DFT results

According to r2SCAN, Ba2Pd4ZnIn3 (space group P-4m2) has a real dielectric function ε1(633 nm) of -11 and an imaginary part of the dielectric constant at a wavelength of 633 nm of 12.
At the r2SCAN level, Mg6AgAu5 (space group Cmmm) shows a real dielectric function ε1(633 nm) of -30 and an imaginary part of the dielectric constant at a wavelength of 633 nm of 15.
According to r2SCAN, RuFeTaSc (space group No. 99) has a real dielectric function ε1(633 nm) of 9.5 and an imaginary part of the dielectric constant at a wavelength of 633 nm of 23.
At the r2SCAN level, CuCeSi (space group No. 194) shows a real dielectric function ε1(633 nm) of 0.72 and an imaginary part of the dielectric constant at a wavelength of 633 nm of 16.